Computed values

According to DFT (r2SCAN), Y2CoAl4Ge2 (space group I4/mmm) has a mean Bader charge (Y) of 1.54 e, a mean Bader charge (Co) of -4.48 e, a mean Bader charge (Al) of 1.44 e and a mean Bader charge (Ge) of -2.19 e.

According to DFT (r2SCAN), monoclinic HfSi$_{2}$O$_{6}$ (space group C2/c) has a mean Bader charge (Hf) of 2.77 e, a mean Bader charge (Si) of 3.35 e and a mean Bader charge (O) of -1.58 e.

According to r2SCAN+rVV10, monoclinic C$_{8}$H$_{10}$BrN$_{3}$O$_{2}$ (space group Cc) has a mean Bader charge (C) of 0.56 e, a mean Bader charge (H) of 0.28 e, a mean Bader charge (O) of -1.25 e, a mean Bader charge (N) of -1.34 e and a mean Bader charge (Br) of -0.74 e.

According to r2SCAN+rVV10, triclinic Na$_{2}$HgPdCl$_{6}$ (space group P1) has a mean Bader charge (Na) of 0.89 e, a mean Bader charge (Hg) of 0.89 e, a mean Bader charge (Pd) of 0.71 e and a mean Bader charge (Cl) of -0.56 e.

According to r2SCAN+rVV10, rock-salt calcium selenide (space group Fm$\bar{3}$m) has a mean Bader charge (Ca) of 1.50 e and a mean Bader charge (Se) of -1.50 e.

According to r2SCAN+U, monoclinic LiCo(SO$_{4}$)(OH) (space group P2$_{1}$/c) has a mean Bader charge (Li) of 0.91 e, a mean Bader charge (Co) of 1.46 e, a mean Bader charge (H) of 0.60 e, a mean Bader charge (S) of 4.09 e and a mean Bader charge (O) of -1.41 e.

According to DFT (r2SCAN), tetragonal Sr$_{3}$AlHO$_{4}$ (space group I4/mcm) has a mean Bader charge (Sr) of 1.56 e, a mean Bader charge (Al) of 2.53 e, a mean Bader charge (O) of -1.62 e and a mean Bader charge (H) of -0.73 e.

According to DFT (r2SCAN), monoclinic Zr$_{3}$Ga$_{3}$Al (space group C2/m) has a mean Bader charge (Zr) of 1.30 e, a mean Bader charge (Ga) of -1.52 e and a mean Bader charge (Al) of 0.65 e.

According to DFT (r2SCAN), trigonal Ba$_{3}$Bi$_{2}$CdO$_{9}$ (space group P$\bar{3}$m1) has a mean Bader charge (Ba) of 1.61 e, a mean Bader charge (Bi) of 2.56 e, a mean Bader charge (Cd) of 1.40 e and a mean Bader charge (O) of -1.26 e.

According to r2SCAN+rVV10, FrLiHgPo2 (space group Cmme) has a mean Bader charge (Fr) of 0.76 e, a mean Bader charge (Li) of 0.88 e, a mean Bader charge (Hg) of 0.01 e and a mean Bader charge (Po) of -0.82 e.

According to r2SCAN+rVV10, monoclinic GeSi$_{2}$As$_{3}$ (space group C2/m) has a mean Bader charge (Ge) of 0.23 e, a mean Bader charge (Si) of 0.82 e and a mean Bader charge (As) of -0.63 e.

At the r2SCAN+U level, monoclinic LiCu$_{2}$BP$_{2}$O$_{8}$(OH)$_{2}$ (space group C2/c) shows a mean Bader charge (Li) of 0.91 e, a mean Bader charge (Cu) of 1.32 e, a mean Bader charge (H) of 0.63 e, a mean Bader charge (B) of 2.45 e, a mean Bader charge (P) of 3.87 e and a mean Bader charge (O) of -1.50 e.

At the r2SCAN+U level, monoclinic K$_{2}$Fe(CO$_{3}$)(PO$_{4}$) (space group P2$_{1}$/m) shows a mean Bader charge (K) of 0.88 e, a mean Bader charge (Fe) of 1.99 e, a mean Bader charge (C) of 2.37 e, a mean Bader charge (P) of 3.87 e and a mean Bader charge (O) of -1.43 e.

At the r2SCAN+U level, trigonal MnInPuCl$_{6}$ (space group P$\bar{3}$1c) shows a mean Bader charge (Mn) of 1.46 e, a mean Bader charge (In) of 0.85 e, a mean Bader charge (Pu) of 2.07 e and a mean Bader charge (Cl) of -0.73 e.

At the DFT (r2SCAN) level, trigonal CaMgAg$_{2}$Ga$_{2}$ (space group P$\bar{3}$m1) shows a mean Bader charge (Ca) of 1.42 e, a mean Bader charge (Mg) of 1.58 e, a mean Bader charge (Ag) of -1.04 e and a mean Bader charge (Ga) of -0.46 e.

According to DFT (r2SCAN), orthorhombic Tm$_{6}$Ni$_{2}$Sn (space group Immm) has a mean Bader charge (Tm) of 1.01 e, a mean Bader charge (Ni) of -1.97 e and a mean Bader charge (Sn) of -2.15 e.

According to DFT (r2SCAN), orthorhombic YPt$_{2}$Zn (space group Pnma) has a mean Bader charge (Y) of 1.83 e, a mean Bader charge (Pt) of -1.09 e and a mean Bader charge (Zn) of 0.35 e.

At the DFT (r2SCAN) level, hexagonal La$_{6}$AuSn$_{2}$ (space group P$\bar{6}$2m) shows a mean Bader charge (La) of 1.01 e, a mean Bader charge (Au) of -2.21 e and a mean Bader charge (Sn) of -1.93 e.

At the DFT (r2SCAN) level, trigonal MnRh$_{3}$In$_{2}$ (space group P$\bar{3}$m1) shows a mean Bader charge (Mn) of 0.85 e, a mean Bader charge (Rh) of -0.72 e and a mean Bader charge (In) of 0.66 e.

At the DFT (r2SCAN) level, orthorhombic HfZrGe$_{4}$ (space group Amm2) shows a mean Bader charge (Hf) of 1.52 e, a mean Bader charge (Zr) of 1.47 e and a mean Bader charge (Ge) of -0.75 e.

At the DFT (r2SCAN) level, cubic La$_{3}$Rh$_{4}$Ge$_{4}$ (space group I$\bar{4}$3m) shows a mean Bader charge (La) of 1.45 e, a mean Bader charge (Rh) of -0.80 e and a mean Bader charge (Ge) of -0.28 e.

According to r2SCAN+rVV10, monoclinic CuIrTe$_{4}$ (space group C2/m) has a mean Bader charge (Cu) of 0.16 e, a mean Bader charge (Ir) of -0.39 e and a mean Bader charge (Te) of 0.06 e.

According to DFT (r2SCAN), tetragonal W$_{2}$Rh$_{9}$Ga (space group P4/mmm) has a mean Bader charge (W) of 1.15 e, a mean Bader charge (Rh) of -0.33 e and a mean Bader charge (Ga) of 0.64 e.

According to DFT (r2SCAN), Ca3Pd4As4 (space group Pmmm) has a mean Bader charge (Ca) of 1.45 e, a mean Bader charge (Pd) of -0.48 e and a mean Bader charge (As) of -0.61 e.

According to DFT (r2SCAN), rhombohedral Li$_{2}$MgPt$_{2}$Si$_{2}$ (space group R$\bar{3}$m) has a mean Bader charge (Li) of 0.86 e, a mean Bader charge (Mg) of 1.65 e, a mean Bader charge (Pt) of -2.11 e and a mean Bader charge (Si) of 0.43 e.

At the DFT (r2SCAN) level, monoclinic Ca$_{2}$Ni$_{2}$Ir (space group C2/c) shows a mean Bader charge (Ca) of 1.33 e, a mean Bader charge (Ni) of -0.61 e and a mean Bader charge (Ir) of -1.44 e.

According to r2SCAN+rVV10, monoclinic Cs$_{2}$SbHCl$_{6}$ (space group Cm) has a mean Bader charge (Cs) of 0.89 e, a mean Bader charge (Sb) of 1.67 e, a mean Bader charge (H) of 0.42 e and a mean Bader charge (Cl) of -0.64 e.

At the DFT (r2SCAN) level, orthorhombic LiScZrS$_{4}$ (space group Imma) shows a mean Bader charge (Li) of 0.89 e, a mean Bader charge (Sc) of 1.89 e, a mean Bader charge (Zr) of 2.24 e and a mean Bader charge (S) of -1.25 e.

According to DFT (r2SCAN), ErAsSe (space group Pnma) has a mean Bader charge (Er) of 1.82 e, a mean Bader charge (As) of -0.57 e and a mean Bader charge (Se) of -1.25 e.

At the DFT (r2SCAN) level, Li2CaSi (space group Pmmn) shows a mean Bader charge (Li) of 0.84 e, a mean Bader charge (Ca) of 1.34 e and a mean Bader charge (Si) of -3.03 e.

According to DFT (r2SCAN), Sc2FeCoGa4 (space group Pm) has a mean Bader charge (Sc) of 1.54 e, a mean Bader charge (Fe) of -0.45 e, a mean Bader charge (Co) of -0.69 e and a mean Bader charge (Ga) of -0.48 e.

According to DFT (r2SCAN), ZrCo2B2 (space group I4/mmm) has a mean Bader charge (Zr) of 1.83 e, a mean Bader charge (Co) of -0.25 e and a mean Bader charge (B) of -0.66 e.